Simulation summary

Calculations on an extra H atom in amorphous Ru72B28 (in one cell, at the most stable site, with nearby atoms Ru 1.81, Ru 1.88, Ru 1.93, Ru 2.16 Å away) with r2SCAN (remark: a learned potential made the glass) yield a H vibrational frequency (frozen host, lowest of three modes) of 679 cm^-1, a ν_2 of H (fixed host, ν_1 ≤ ν_2 ≤ ν_3) of 845 cm^-1 and a wavenumber of the highest of three localised hydrogen modes in a rigid host of 889 cm^-1.

With rev-vdW-DF2, we obtain for subsurface H interstitial in Rh(100) (least strongly bound atom of the H adlayer (10.4 nm⁻², 6 per cell), lowest-energy site at a depth of up to 2.15 Å, other adatoms remaining on the surface) a H vibrational frequency (lowest of three modes, frozen lattice) of 568 cm^-1, a ν_mid(H) (middle of 3 modes, fixed host) of 624 cm^-1 and a wavenumber ν̃ of the highest of three localised hydrogen vibrations in a static lattice of 627 cm^-1.